Computed values

Task: estimate the HSE06 result for Mo7RuN8 (P3m1, trigonal).
Answer: average DOS within approximately ±0.4 eV of the Fermi level 0.268 states/eV per atom

Q: What does PBEsol give for LaYBC2 (I4mm)?
A: The average DOS within approximately ±0.4 eV of the Fermi level is 0.293 states/eV per atom.

Task: estimate the LDA result for neutral scandium on the arsenic site (Sc_As) in Sc10Sb3As3 (P-62m, hexagonal) (calculated in a cell of 32 atoms).
Answer: average DOS within approximately ±0.4 eV of the Fermi level 0.964 states/eV per atom

Task: estimate the LDA result for zirconium replacing lanthanum (Zr_La) in LaAg4Zn (F-43m, cubic) (on 1 of 4 sublattice sites).
Answer: average DOS within approximately ±0.4 eV of the Fermi level 0.469 states/eV per atom

Task: estimate the PBEsol result for Zr5Cu2In (I4/mmm).
Answer: average DOS within approximately ±0.4 eV of the Fermi level 0.901 states/eV per atom

Task: estimate the LDA+SOC result for Ba2CuO3 (Immm, orthorhombic).
Answer: average DOS within approximately ±0.4 eV of the Fermi level 0.129 states/eV per atom

Q: What does vdW-DF3-opt1 give for YSc5S6 (C2/m, monoclinic)?
A: The average DOS within approximately ±0.4 eV of the Fermi level is 0.548 states/eV per atom.

Task: estimate the r2SCAN+SOC result for alpha-ThSi2-type LaGe2.
Answer: average DOS within approximately ±0.4 eV of the Fermi level 0.428 states/eV per atom